| crystal | symmetry | theory | result |
|---|---|---|---|
| C12H19Cl3O2 | P21 | r2SCAN+rVV10 | bulk modulus 10 GPa |
| C13H13N3O4 | Pc, no. 7 | r2SCAN+rVV10 | electrons per atom (filled shells, N 2p) 3.1; band centre from the valence band top (filled shells, N 2p) -6.32 eV |
| YPt7Ge2 | I4/mmm, no. 139 | r2SCAN | states at Fermi level with spin-orbit coupling 0.28 per eV per atom |
| Mn2Pd2Au | C2/m, no. 12 | r2SCAN | states at the Fermi level per eV per atom of its element (Mn 3d) 0.23; states at the Fermi level per eV per atom of its element (Pd 4d) 0.14; states at the Fermi level per eV per atom of its element (Au 5d) 0.056 |